{"formula": "Al3In2NP4", "sg": "Cm, No. 8", "case": "+2% biaxial strain in the (010) plane, other dimensions held", "xc": "HSE06@PBE", "computed band gap [eV]": 1.10}
{"formula": "TiZrSrBaO6", "sg": "Pmm2, No. 25", "case": "+1.5% biaxial strain in the (001) plane", "xc": "PBEsol", "energy relative to the unstrained cell [meV/atom]": 5.697, "mean in-plane stress, positive in tension [GPa]": 4.520}
{"formula": "SbAuS3", "sg": "C2/c, No. 15", "xc": "PET-MAD-S 1.6+D3(BJ) (machine-learned potential)", "volume [Å³ per atom]": 22.5}
{"formula": "SnGeTe2", "case": "sheet, +4% biaxial strain in its plane", "xc": "LDA", "computed smallest direct gap [eV]": 0.966}
{"formula": "Ba-Sn compound Ba3Sn2", "sg": "P43212, No. 96", "case": "-1% uniaxial strain along [001]", "xc": "r2SCAN", "energy relative to the unstrained cell [meV/atom]": 0.683, "uniaxial stress, positive in tension [GPa]": -0.479}
{"formula": "AgTe2Se", "sg": "I4/mmm, No. 139", "case": "-4.5% uniaxial strain along [001], other dimensions held", "xc": "PBEsol", "remark": "doubtful", "energy relative to the unstrained cell [meV/atom]": 18.82}
{"formula": "InGa2P3", "sg": "Cm", "case": "+0.75% uniaxial strain along [100]", "xc": "PBEsol", "lattice constant a [Å]": 14.72, "lattice constant b [Å]": 3.927, "lattice constant c [Å]": 9.423, "density [g/cm³]": 4.399, "mean distance to the nearest neighbour [Å]": 2.385, "shortest distance from Ga to its first shell of neighbours [Å]": 2.346}
{"formula": "SbTaO4", "sg": "Pmn21, No. 31", "xc": "PBEsol", "static dielectric constant": 76.0}
{"formula": "In2GaAlP4 (indium gallium aluminum phosphide)", "sg": "R3m, No. 160", "case": "-2.4% uniaxial strain along [11-20]", "xc": "vdW-DF2", "computed band gap [eV]": 0.74, "experimental value": "unstrained Al0.25Ga0.25In0.5P (alloy, F-43m): band gap 2.25 eV (disordered alloy, at direct-indirect crossover composition)"}
{"formula": "Ca2AsCl", "sg": "P3m1, No. 156", "xc": "PBE+D3", "remark": "doubtful", "electron effective mass [electron masses]": 0.73}
{"formula": "NbVP2 (niobium vanadium phosphide)", "sg": "Imm2, No. 44", "case": "-1.5% biaxial strain in the (001) plane", "xc": "SevenNet-0 (machine-learned potential)", "volume [Å³ per atom]": 14.6}
{"formula": "HfVO4 (hafnium vanadium oxide)", "sg": "I-4m2, No. 119", "case": "started as F222", "xc": "PBEsol", "computed band gap [eV]": 0.00}